First-principles data

CHf2N3Zr2 in P-3m1, neutral vacant Zr site (Va_Zr), 32-atom cell, from the pure elements by DFT (PBEsol) -> defect formation energy 5.25 eV